First-principles data

According to r2SCAN, Na5Eu4Si4O16F (I-4) has an elastic tensor component C11 of 155 GPa, an elastic tensor component C12 of 78.0 GPa, an elastic tensor component C13 of 69.9 GPa, an elastic tensor component C33 of 189 GPa, an elastic tensor component C44 of 50.5 GPa and an elastic tensor component C66 of 38.6 GPa.
According to r2SCAN+rVV10, UH8C14O6 (C2/m) (remark: elastically unstable) has an elastic tensor component C46 of -0.3 GPa.
According to r2SCAN, TaPd2Pt (I-4m2) has an elastic tensor component C11 of 335 GPa, an elastic tensor component C12 of 217 GPa, an elastic tensor component C13 of 197 GPa, an elastic tensor component C33 of 370 GPa, an elastic tensor component C44 of 134 GPa and an elastic tensor component C66 of 138 GPa.
According to r2SCAN, Ir6MnV (P4/mmm) has an elastic tensor component C11 of 607 GPa, an elastic tensor component C12 of 111 GPa, an elastic tensor component C13 of 223 GPa, an elastic tensor component C33 of 511 GPa, an elastic tensor component C44 of 253 GPa and an elastic tensor component C66 of 143 GPa.
According to r2SCAN, ordered In0.5Ga3.5Sn (Cmmm) (remark: elastically unstable) has an elastic tensor component C11 of 76.3 GPa, an elastic tensor component C12 of 54.2 GPa, an elastic tensor component C13 of 34.6 GPa, an elastic tensor component C22 of 61.5 GPa, an elastic tensor component C23 of 20.2 GPa and an elastic tensor component C33 of 72.6 GPa.
At the r2SCAN level, K3MoO7P (C2/m) shows an elastic tensor component C44 of 19.7 GPa, an elastic tensor component C55 of 21.5 GPa, an elastic tensor component C66 of 14.6 GPa, an elastic tensor component C15 of -1.2 GPa, an elastic tensor component C25 of 4.3 GPa and an elastic tensor component C35 of -4.4 GPa.
According to r2SCAN+rVV10, CuCsBr3 (C222_1) has an elastic tensor component C11 of 33.2 GPa, an elastic tensor component C12 of 11.1 GPa, an elastic tensor component C13 of 7.6 GPa, an elastic tensor component C22 of 37.6 GPa, an elastic tensor component C23 of 8.9 GPa and an elastic tensor component C33 of 36.3 GPa.
According to r2SCAN+rVV10, C14H14CuN4O6 (P-1) has an elastic tensor component C24 of -3.1 GPa, an elastic tensor component C25 of -0.1 GPa, an elastic tensor component C26 of 0.0 GPa, an elastic tensor component C34 of -6.1 GPa, an elastic tensor component C35 of 3.7 GPa and an elastic tensor component C36 of 1.4 GPa.
According to r2SCAN, AlV4C2Sb (P-6m2) has an elastic tensor component C11 of 286 GPa, an elastic tensor component C12 of 102 GPa, an elastic tensor component C13 of 109 GPa, an elastic tensor component C33 of 257 GPa and an elastic tensor component C44 of 66.1 GPa.
According to r2SCAN, Au4Mg4Sc3 (Immm) has an elastic tensor component C11 of 109 GPa, an elastic tensor component C12 of 62.7 GPa, an elastic tensor component C13 of 67.6 GPa, an elastic tensor component C22 of 121 GPa, an elastic tensor component C23 of 64.4 GPa and an elastic tensor component C33 of 118 GPa.
At the r2SCAN level, GaMn4Ge3 (R3) shows an elastic tensor component C11 of 133 GPa, an elastic tensor component C12 of 48.0 GPa, an elastic tensor component C13 of 54.3 GPa, an elastic tensor component C33 of 129 GPa, an elastic tensor component C44 of 56.6 GPa and an elastic tensor component C14 of 7.7 GPa.
At the r2SCAN+rVV10 level, Ba2Cu2ThSe5 (C2/m) shows an elastic tensor component C46 of 4.3 GPa.
At the r2SCAN+U level, FeNbO4 (C2/m) shows an elastic tensor component C11 of 262 GPa, an elastic tensor component C12 of 138 GPa, an elastic tensor component C13 of 116 GPa, an elastic tensor component C22 of 325 GPa, an elastic tensor component C23 of 97.4 GPa and an elastic tensor component C33 of 309 GPa.
According to r2SCAN, K3B3O4(OH)4·2H2O (Cmc2_1) has an elastic tensor component C11 of 73.1 GPa, an elastic tensor component C12 of 29.8 GPa, an elastic tensor component C13 of 27.9 GPa, an elastic tensor component C22 of 65.3 GPa, an elastic tensor component C23 of 18.5 GPa and an elastic tensor component C33 of 54.0 GPa.
According to r2SCAN, K2NiF4-type AgCs2F4 (I4/mmm) has an elastic tensor component C11 of 58.9 GPa, an elastic tensor component C12 of 23.4 GPa, an elastic tensor component C13 of 23.3 GPa, an elastic tensor component C33 of 61.7 GPa, an elastic tensor component C44 of 7.6 GPa and an elastic tensor component C66 of 14.0 GPa.
At the r2SCAN level, CsSbO2 (C2/c) shows an elastic tensor component C44 of 15.3 GPa, an elastic tensor component C55 of 29.2 GPa, an elastic tensor component C66 of 8.8 GPa, an elastic tensor component C15 of -1.9 GPa, an elastic tensor component C25 of 1.5 GPa and an elastic tensor component C35 of -14.1 GPa.